CaPPt in P-6m2, substitutional Ag impurity at the Pt site, Ag doping level: 25% | WC | average DOS within approximately ±0.4 eV of the Fermi level 0.355 states/eV per atom